Simulation summary

[r2SCAN] SnAuYCa (F-43m): unscreened free-carrier plasma energy ħω_p = 3.35 eV, ħω of the lowest plasmon = 11.72 eV, solar absorptivity of the opaque material = 43 %, fraction of daylight transmitted by a 10-nm-thick film = 26 %, absorptive part ε_2 of the interband dielectric function averaged from 800 to 2500 nm = 29
[r²SCAN+rVV10] C10H10O2 (P-1): distance between the nearest hydrogen and oxygen atoms = 0.98 Å, distance between the nearest carbon and hydrogen atoms = 1.08 Å, distance between the nearest carbon and oxygen atoms = 1.24 Å, smallest carbon–carbon separation d_min = 1.35 Å
[r2SCAN] GaAu4Mg2Ca (R-3m): Ca 3d PDOS at E_F (states/eV/Ca atom) = 0.45, Au 5d PDOS at E_F (states/eV/Au atom) = 0.062, Ga 4s PDOS at E_F (states/eV/Ga atom) = 0.094, Ga 4p PDOS at E_F (states/eV/Ga atom) = 0.52
[r2SCAN] Pt3PdNb2 (Pmm2): modulus of elasticity in shear = 104 GPa, Young modulus = 274 GPa, Poisson ratio = 0.32, theoretical density = 15.4 g/cm^3, bulk modulus −V(∂P/∂V) = 249 GPa, universal anisotropic index = 0.77
[r2SCAN] Fe8Mn4GeSi3 (R-3m): volume per atom = 11 Å³ per atom
[r2SCAN] FeON (I4/mmm): smallest nitrogen–nitrogen separation d_min = 1.14 Å, distance between the nearest iron and nitrogen atoms = 1.88 Å, distance between the nearest iron and oxygen atoms = 2.10 Å
[r²SCAN+rVV10] Ca6Sb2AsP (P2_1/c): n-type DOS effective mass = 0.89 mₑ, electron effective density of states (Nc) at room temperature = 2.1e+19 per cm³, energy offset of the second conduction band from the first = 0.14 eV, valence-band hole effective mass = 0.78 mₑ, m*_DOS,h = 0.83 mₑ, effective density of states in the valence band at room temperature = 1.9e+19 per cm³
[r2SCAN] Pd2GdSi (Pnma): calculated band gap = 0.0 eV
[r2SCAN] ordered Zr0.8Ti0.2Rh (P4/mmm): width of the energy range where the principal components of Re ε differ in sign = 0.00 eV, absorptive part ε_2 of the interband dielectric function averaged from 800 to 2500 nm = 31
[r²SCAN+rVV10 shifted to the HSE06 gap] C27H34N6RuSi3 (R3): n(0) = 1.79, high-frequency dielectric constant = 3.21, n at 589 nm = 1.85, birefringence in the long-wavelength limit = 0.013, Δn(589 nm) = 0.017, Abbe number = 18
[r²SCAN + spin-orbit coupling] BaNbO2(AsO4) (P21/c): energy separation of the spin-split valence bands = 0.00 meV, linear-in-k valence-band spin-splitting parameter = 0.00 eV Å, SOC-induced conduction-band spin splitting = 0.00 meV, conduction-band spin-splitting coefficient α = 0.00 eV Å
[r2SCAN] YRhSb (Pnma): magnitude of e²qQ/h at the Sb site = 104 MHz, frequency of the uppermost Sb NQR line = 31.0 MHz
[r2SCAN] FePt6Ag (P4/mmm): resistivity–mean free path product along the worst axis = 9.87 ×10⁻¹⁶ Ω m², charge-current spin polarization P_j = 23 %
[r²SCAN+U] Sr2NiTeO6 (I4/m): n-type DOS effective mass = 0.40 mₑ, electron effective density of states (Nc) at room temperature = 6.2e+18 per cm³, gap to the next-higher conduction band in the same spin channel = 0.65 eV, valence-band hole effective mass = 1.9 mₑ, m*_DOS,h = 4.5 mₑ, effective density of states in the valence band at room temperature = 2.4e+20 per cm³
[r2SCAN] Rh3RuLa2Si4 (P-4m2): La 5d PDOS per atom integrated over occupied states = 2.2, occupied La 5d band centre relative to E_F = -2.90 eV, La 4f PDOS per atom integrated over occupied states = 0.2, occupied La 4f band centre relative to E_F = -2.26 eV, Ru 4d PDOS per atom integrated over occupied states = 7.5, occupied Ru 4d band centre relative to E_F = -2.67 eV
[r²SCAN + spin-orbit coupling] Co2Nb4N (Fd-3m): m_L(Co) with spins along the a direction = 0.086 μ_B
[r²SCAN+U] Tc2NiNaO8 (C2/m): on-site magnetic moment m_Ni = 1.61 μ_B, on-site magnetic moment m_Tc = -0.18 μ_B
[r²SCAN+rVV10] Ta2CTe2 (P-3m1): real permittivity ε′ at 633 nm = 4.6, imaginary part of the relative permittivity at 633 nm = 11
[r2SCAN] Y4Pd3 (R-3m): plasma frequency = 4.05 eV, √⟨v_F²⟩ = 4.77 ×10⁵ m/s, ρ·λ = 14.8 ×10⁻¹⁶ Ω m², lowest Drude plasma frequency = 3.93 eV, largest intraband plasma frequency = 4.11 eV, ρλ product along the best axis = 14.5 ×10⁻¹⁶ Ω m²
[HSE06] NpCr2Rb2S6 (C2/m): calculated minimum vertical gap between the valence and conduction bands = 2.52 eV
[r2SCAN] Cr5Te2Se6 (C2/m): volume per atom = 22 Å³ per atom
[r2SCAN] AlIr2Mg3Y3 (P-62m): ε″ (interband, 3 eV) = 13, ε″ (interband, 5 eV) = 4.7
[r²SCAN+rVV10] Bi10Au4Pd (R-3m): modulus of elasticity in shear = 9.3 GPa, Young modulus = 26.9 GPa, Poisson ratio = 0.44, theoretical density = 11.8 g/cm^3, bulk modulus −V(∂P/∂V) = 78.1 GPa, universal anisotropic index = 4.6
[r²SCAN shifted to the HSE06 gap] NbSrCsO4 (P2_1/m): E_onset (direct absorption, α = 1/μm) = 6.04 eV, calculated offset of the absorption onset above the band gap = 0.37 eV, E_onset (direct absorption, α = 10/μm) = 6.58 eV, absorption coefficient at 589 nm from direct transitions = 0.00 per μm, ideal PCE at 0.5 μm absorber thickness (direct transitions only) = 0.0 %